First-principles data

At the RPBE level, V_Al-mediated Mn_Al diffusion in aluminum (space group Fm-3m) (path: the lowest for long-range travel) (remark: a rival form or path lies close; the same calculation in PBEsol missed its lab check) shows a lowest principal value of the saddle's elastic dipole less the ground state's orientation average (positive if it expands the crystal) of 0.2 eV, a middle principal value of the saddle's elastic dipole less the ground state's orientation average (positive if it expands the crystal) of 3.2 eV and a highest principal value of the saddle's elastic dipole less the ground state's orientation average (positive if it expands the crystal) of 7.0 eV.
At the scalar-relativistic LDA level, a pair of neutral S and Tc atoms in vacuum (lowest-energy spin-unrestricted solution found) (remark: unlike r2SCAN's) shows a net number of unpaired spins (0.4 Å apart) of 1, a net number of unpaired spins (0.45 Å apart) of 1, a net number of unpaired spins (0.9 Å apart) of 1 and a net number of unpaired spins (1.6 Å apart) of 1.
At the DFT (r2SCAN) level, an In atom (bonded to 6 O at 2.18 to 2.27 Å) in amorphous In-Ga-Zn oxide (In:Ga:Zn = 4:2:3) (defect-free, quenched sample 6) (remark: such values missed their lab check, which had only other elements; a learned potential made the glass) shows a quadrupole coupling C_Q of ¹¹⁵In of 114 MHz and a field-gradient asymmetry η of 0.41.
According to rev-vdW-DF2, Al(C2H5)3 adsorbed on Al-terminated Al3Ti(110) precovered with 6.4 I per nm² (1.4 nm² cell) has a longest Al-C bond length within the adsorbate of 2.00 Å and a C-C bond length within the adsorbate of 1.54 Å.
According to r2SCAN ΔSCF on r2SCAN+rVV10 geometries, a C atom (in C5H5; bonded to H and 2 C) of reacted MgCp2 (split into C5H5Mg (on Cu) and C5H5 (on Cu)) on clean Cu(111) surface (surface coverage 1.14 nm⁻²) (remark: its lab check passed, but had no case like this; other products may be lower) has a core-level C 1s binding energy (from the Fermi level, calibrated to one measured line) of 284.22 eV.
At the RPBE on r2SCAN geometries level, Re on Ti's site in amorphous Ti42C17N41 (mean over sites) (remark: not checked against measurements; a learned potential made the glass; sites were chosen for an easy hop of the host's atom) shows a binding energy to a neighbouring Ti vacancy (positive if they attract) of 0.15 eV, a barrier to hop into a neighbouring Ti vacancy of 1.97 eV and an activation energy of the vacancy hop relative to Ti's own (barrier difference less binding) of 0.48 eV.
At the r2SCAN+rVV10 level, pseudomorphic Rh on Au(110) (1 monolayer) shows a work function of 4.52 eV, a shortest distance from the first layer to substrate Au of 2.67 Å, a Bader charge per atom of the first layer of 0.14 e, a magnitude of the top layer's Hirshfeld spin moment per atom of 1.14 μB and a top layer's d-band centre relative to the Fermi level of -1.44 eV.
According to HSE06 on r2SCAN geometries, a Zn atom (bonded to 4 O; 2.93 Å from the defect) at interstitial H (charge -1; as H on metal; nearest metals In at 1.8 Å, Zn at 2.2 Å, Zn at 2.9 Å, Zn at 2.9 Å and Ga at 3.1 Å) in amorphous In-Ga-Zn oxide (In:Ga:Zn = 1:3:2) (remark: such values missed their lab check; a learned potential made the glass; usually not the lowest form at this charge; includes a lasting rearrangement of the glass) has a quadrupole coupling C_Q of ⁶⁷Zn of 19.2 MHz.
According to dielectric-dependent range-separated hybrid r2SCAN, Sn-site Sb in free-standing SnO single layer (remark: such values missed their lab check) has a transition level above valence band (-1/-2) of 4.23 eV, a transition level below conduction band (-1/-2) of 1.39 eV, a transition level relative to the vacuum level (-1/-2) of -2.82 eV, a transition level above valence band (+1/-1) of 3.38 eV, a transition level below conduction band (+1/-1) of 2.24 eV and a transition level relative to the vacuum level (+1/-1) of -3.68 eV.
According to DFT (r2SCAN), the gallium vacancy next to tin at the gallium position (VGa–SnGa) in alpha-gallium(III) nitride (total magnetic moment 3 μB for q = +1 and 2 μB for q = 0) (remark: the spin is unsure; such values missed their lab check) has a relaxation energy (charge +1, from the geometry of charge 0) of 0.41 eV, a Huang Rhys factor (charge +1, from the geometry of charge 0) of 10, an effective phonon energy (charge +1, along the +1/0 configuration coordinate) of 30 meV, a relaxation energy (charge 0, from the geometry of charge +1) of 0.38 eV, a Huang Rhys factor (charge 0, from the geometry of charge +1) of 9.6 and an effective phonon energy (charge 0, along the +1/0 configuration coordinate) of 30 meV.
At the DFT (r2SCAN) level, Pd_i diffusion in m-zirconium dioxide (path: the lowest for long-range travel within one plane, charge 0) (remark: not checked against measurements) shows a migration barrier of 2.38 eV, a migration volume (positive if pressure raises the barrier) of 11.0 Å³, a slope of the migration barrier with tensile biaxial strain in the (001) plane of -123 meV/% and a slope of the migration barrier with tensile strain under uniaxial stress along [100] of -34 meV/%.
At the r2SCAN + Boltzmann transport with a constant mean free path level, CaCu5 (space group P6/mmm) (r2SCAN structure) (remark: this method missed its lab check) shows an ordinary weak-field Hall coefficient at 295 K (negative if electron-like) (field along a) of -0.970 ×10⁻¹⁰ m³/C, an ordinary weak-field Hall coefficient at 295 K (negative if electron-like) (field along c) of -2.48 ×10⁻¹⁰ m³/C and an ordinary weak-field Hall coefficient at 295 K (negative if electron-like) (averaged over directions) of -1.47 ×10⁻¹⁰ m³/C.
According to r2SCAN+rVV10, SF6 adsorbed on Si0.5Ge0.5(100)-(2×1), with one H on each dimer atom (coverage 0.82 per nm², intact) (remark: one random arrangement of the alloy; at best metastable, as a reacted form is lower in r2SCAN+rVV10) has a shortest nonbonded distance from adsorbate F to surface Ge of 3.53 Å and a largest change in S-F bond length on adsorption of 0.005 Å.
According to rev-vdW-DF2, the band of the O-H stretch of hydrogen-bonded OH bonded to Si (one mode per cell) at the reacting site after the step O-HfCl3* + H2O → O-HfCl2(OH)* + HCl (earlier: HfCl4 binds at O-H and loses Cl as HCl) on alpha-cristobalite SiO2 (101) surface carrying 4.9 × 10¹⁴ single silanols/cm² (supercell cross-section 1.6 nm²) (remark: such values missed their lab check in r2SCAN+rVV10; the product may have lower forms) has a harmonic wavenumber of 3277 cm-1.
At the ωB97M-V/SMD//B3LYP-D4 level, the second transition state in the aqueous cleavage of the Si-C bond of Si(OSiH3)3-CH3 (a cluster model of a low-k organosilicate) by OH⁻ (3 further explicit waters, etchant at 1 mol/L, associative path; at this point: Si-C breaks and H transfer) shows a Si-C Wiberg bond order (bond to the leaving group) of 0.23, an intrinsic atomic orbital charge on the central Si of 1.86 e and an intrinsic atomic orbital charge on the leaving C of -1.02 e.
According to transition-state theory on HSE06-D3(BJ)//r2SCAN+rVV10, the reaction O-[C3H7Cl2Si]* + MoO2Cl2 → O-MoOCl2(O[C3H7Cl2Si])* at a full inhibitor layer of trichloro(propyl)silane (bound by Si(nPr)Cl3 + H* → SiC3H7Cl2* + HCl; 2.7 per nm²), less one molecule per cell, on amorphous Al2O3 surface bearing 7.2 OH groups per nm² (supercell area 1.11 nm², p_gas = 10 Pa) (remark: not checked against measurements; from a constrained structure, not a true saddle; one patch of a glass that a learned potential made; the slab has a lower form; with estimated vibrations) has a log10 of the rate constant of the reaction from the adsorbed state in s⁻¹ (400 °C) of 4.5.
At the RPBE//rev-vdW-DF2 level, H2 adsorbed on Al-terminated RuAl(100) precovered with 1.9 tmm per nm² (1.07 nm² cell, tmm: trimethylenemethane) (remark: the same calculation in rev-vdW-DF2 missed its lab check on clean surfaces) shows an adsorption energy (negative if bound) of 0.02 eV and a change in adsorption energy from the clean surface (positive if weaker) of 0.01 eV.
At the r2SCAN+rVV10 level, the reaction I* + H* → HI(g) (recombinative desorption) at two bonded surface atoms (Si-I and Si-H) on Si(110) surface with all other surface sites capped by H (periodic surface cell, 1.25 nm²) (remark: not checked against measurements; other bonds change too) shows a reaction energy (to the separated products) of 3.16 eV, a reaction energy (to the adsorbed products, before desorption) of 2.62 eV and a desorption energy of the gaseous product of 0.54 eV.
At the DFT (r2SCAN) level, wurtzite GaN with Mg on 8.33% of the cation sites and Zr on 8.33% of the cation sites (stress-free, one quasi-random Ga40Mg4Zr4N48 cell, uniform polarization reversal through the layered hexagonal structure) (remark: the same calculation in r2SCAN+rVV10 missed its lab check; real films switch at far lower fields) shows an intrinsic coercive field from the path's steepest slope (forward) of 31.2 MV/cm and an intrinsic coercive field from the path's steepest slope (backward) of 29.5 MV/cm.
According to CCSD(T)//ωB97X-D3(BJ), the gas-phase ion-pair formation e⁻ + ZnMe(NSi2H6) → ZnMe⁺ + NSi2H6⁻ + e⁻ (remark: not checked against measurements) has a thermochemical threshold energy at 0 K of 8.53 eV.
At the HSE06-D3(BJ)//r2SCAN+rVV10 level, the reaction O-H* + Zr(NMe2)4 → O-Zr(NMe2)3* + HNMe2 (first ligand exchange) on hydroxylated m-HfO2(-111) with 2.3 terminal and 2.3 bridging OH groups per nm² (periodic surface cell, 1.31 nm²) (remark: not checked against measurements) shows an adsorption energy before reaction (negative if bound) of -3.23 eV, a reaction energy (from the separated reactants to the separated products) of -3.72 eV and a reaction energy (from the separated reactants to the adsorbed products, before desorption) of -3.55 eV.
At the LAK ΔSCF on r2SCAN geometries level, a Zn atom (neighbours O at 1.90, 1.94, 1.94 and 2.02 Å; nearest metal Zn at 3.07 Å; 2.49 Å from the defect) at interstitial H (charge +1; as a hydroxyl; nearest metals Zn at 2.5 Å, Zn at 2.6 Å, Zn at 2.6 Å, Zn at 2.9 Å and Zn at 3.0 Å) in amorphous mixed oxide of indium, gallium and zinc in the atomic proportions 1:1:2 (remark: not checked against measurements; a learned potential made the glass; includes a lasting rearrangement of the glass; without the cell's charged background, about 0.2 eV higher per unit of positive charge) shows a core-level Zn 2p binding-energy shift (relative to its element's mean in the defect-free film) of 0.17 eV.
According to ωB97M-V/SMD//B3LYP-D4, the aqueous reaction HF + Si(OH)(NH2)3 → NH3 + SiF(OH)(NH2)2 (undissociated molecules at 1 mol/L in pure water, no explicit solvent) (remark: checked against only a few measurements; the continuum hydrates HF too weakly) has a Gibbs energy of reaction at 25 °C of -93.7 kJ/mol and an electronic energy of reaction of -90.4 kJ/mol.
According to r2SCAN+rVV10, the reaction Si-O + HF → Si-F + H-O of one molecule with one Si-O bond in a-SiOCN containing 11 at.% H (Si40O40N18C10H14 cell) (at one 1.64 Å bond picked for a low product, with the attacked Si bonded to 3 O and 1 C, and the leaving O to 2 Si at an angle of 144° to the bond, with the molecule beside it, before it reacts) (remark: the glass is a bond-switching model) has a Bader charge of the attacked Si of 3.06 e, a Bader charge of the leaving O of -1.60 e, a Bader charge of the molecule's F of -0.82 e and a Bader charge of the transferred H of 0.72 e.
At the DFT-PBEsol level, Na_i diffusion in alpha-germanium (path: the lowest for long-range travel, charge +1) (remark: the same calculation in r2SCAN missed its lab check) shows a lowest principal value of the saddle's elastic dipole less the ground state's orientation average (positive if it expands the crystal) of -3.5 eV, a middle principal value of the saddle's elastic dipole less the ground state's orientation average (positive if it expands the crystal) of 4.6 eV and a highest principal value of the saddle's elastic dipole less the ground state's orientation average (positive if it expands the crystal) of 4.6 eV.
According to DD-r2SCAN, hydrogen at an interstitial site next to carbon at the silicon position (H_i–C_Si) in beta-silicon nitride (space group P6_3/m) (global-minimum configuration found for each charge state) (remark: not checked against measurements) has a lowest principal value of the elastic dipole (positive if it expands the crystal) (charge -1, Fermi level at the valence band top) of -16.5 eV, a middle principal value of the elastic dipole (positive if it expands the crystal) (charge -1, Fermi level at the valence band top) of -5.0 eV and a highest principal value of the elastic dipole (positive if it expands the crystal) (charge -1, Fermi level at the valence band top) of 4.9 eV.
At the a collision-limit estimate on ωB97M-V//PBE0-D3(BJ) with Lindemann falloff level, the gas-phase reaction WOCl2 → WOCl + Cl (remark: not checked against measurements; a ground state's spin is unsure) shows a log10 of an upper bound on the rate constant in s⁻¹ (300 °C, in 100 Pa of N2) of -27.3.
According to scalar-relativistic r2SCAN, an isolated pair of neutral B and Rb atoms (lowest electronic state found, head-on collision, by centre-of-mass energy) (remark: not checked against measurements) has a distance of closest approach (at 1000 eV) of 0.3687 Å and a distance of closest approach (at 3000 eV) of 0.221 Å.
According to r2SCAN+rVV10, an M-phase (P21/c) Hf0.5Zr0.5O2 (-101) film with 12 layers of metal ions and vacuum on both sides (Hf and Zr ordered on alternating planes, unpassivated) (remark: not checked against measurements) has a surface stress along the cell's 5.21 Å edge (positive if tensile) of -2.37 N/m, a surface stress perpendicular to the cell's 5.21 Å edge (positive if tensile) of 4.92 N/m and a magnitude of the shear surface stress along the cell's 5.21 Å edge of 0.02 N/m.
At the PBE0-D3(BJ)/SMD//B3LYP-D4 level, the reaction H2O2 + Ge(OH)(GeH3)3 → H2O + Ge(OH)(GeH3)2(OGeH3) in aqueous solution (in pure water, 1 M undissociated molecules, continuum solvation only) (remark: checked against only a few measurements) shows a Gibbs energy of reaction at 25 °C of -346.2 kJ/mol.
According to PBE0-D3(BJ)//ωB97X-D3(BJ), the gas-phase dissociative electron attachment e⁻ + SiCpCl3 → SiCpCl2 + Cl⁻ (remark: not checked against measurements) has a thermochemical threshold energy at 0 K of 1.12 eV.
At the ωB97M-V//ωB97X-D3(BJ) level, gaseous Y(SiH3)3 (name: tris(silyl)yttrium) shows a change in the cation's energy on relaxing from the neutral's geometry (the cation is rearranged) of -2.22 eV and a change in the anion's energy on relaxing from the neutral's geometry of -0.16 eV.